## monoclinic ordered ReW0.5Mo0.5Te4 [Pm], at 3 GPa
r2SCAN+rVV10 results
density of states within about 0.4 eV of the Fermi energy: 0.363 states/eV per atom

## orthorhombic Sc3B5N8 [Imm2]
PBE+D3(BJ) results
remark: doubtful
density of states within about 0.4 eV of the Fermi energy: 0.118 states/eV per atom

## trigonal Hf2VSnSe8 [P-3m1]
PBE+D3(BJ) results
density of states within about 0.4 eV of the Fermi energy: 0.310 states/eV per atom
spin polarization ratio near the Fermi energy: 58.15 %
max. atomic spin moment m_s: 1.354 μB

## cubic La3Pt3As4 [I-43d]
MS2 results
density of states within about 0.4 eV of the Fermi energy: 0.774 states/eV per atom

## Sn4S6TeSe [Pm]
DFT-LDA results
density of states within about 0.4 eV of the Fermi energy: 0.130 states/eV per atom

## monoclinic Ti3VO8 [C2/m]
DFT-LDA results
remark: doubtful
density of states within about 0.4 eV of the Fermi energy: 0.302 states/eV per atom
spin polarization ratio near the Fermi energy: 70.93 %

## PdSi [Pnma], on the lattice of NiSi
revTPSS results
density of states within about 0.4 eV of the Fermi energy: 0.202 states/eV per atom

## trigonal Ti3Ta3Al2C4 [P-3m1], (11-20)-plane biaxial strain: -1.6%
optB88-vdW results
density of states within about 0.4 eV of the Fermi energy: 0.291 states/eV per atom

## tennantite (Cu12As4S13), (001)-plane biaxial strain: +1%
GGA-PBE results
density of states within about 0.4 eV of the Fermi energy: 0.338 states/eV per atom

## orthorhombic ZrNbN2 [Amm2]
r2SCAN meta-GGA results
density of states within about 0.4 eV of the Fermi energy: 0.378 states/eV per atom
energy relative to the Pmma ordering: -14.66 meV/atom

## trigonal ordered W0.5Mo0.5N [P-3m1]
DFT-LDA results
remark: doubtful: the cells may differ in a second way, such as a distortion that only some of them made, so their differences needn't come from the stated change
density of states within about 0.4 eV of the Fermi energy: 0.439 states/eV per atom
energy relative to the Cm ordering: 8.853 meV/atom

## tetragonal MgNb2Se6 [P42/mnm]
RPBE results
density of states within about 0.4 eV of the Fermi energy: 0.360 states/eV per atom